Computed values

amorphous Ga-Zn oxide (Ga:Zn = 1:5), O atom (bonded to 4 Zn; 3.24 Å from the defect) at an O vacancy (charge 0; the missing O was bonded to 4 Zn; nearest metals Zn at 1.6 Å, Zn at 1.7 Å, Zn at 1.7 Å, Zn at 2.0 Å and Zn at 3.1 Å) by DFT-r2SCAN (remark: such values missed their lab check; a learned potential made the glass) => electric quadrupole coupling constant C_Q of the O-17 nucleus 2.23 MHz, EFG tensor asymmetry 0.28